- bixbyite indium sesquioxide, N_O-V_In, charge 0, spin 1, on the In site with 6 O at a mean 2.19 Å, about C1 symmetry, nucleus: In with 5 O at 2.13 to 2.17 Å and 1 N at 2.50 Å, 2.5 Å from the atom with the most spin: HSE06 quadrupole coupling eQVzz/h of ¹¹⁵In 199 MHz, field-gradient asymmetry η 0.38, net spin on the atom (in its Voronoi cell) 0.031 electrons, net s spin on the atom (in its PAW sphere) 0.006 electrons, net p spin on the atom (in its PAW sphere) 0.012 electrons, net d spin on the atom (in its PAW sphere) 0.009 electrons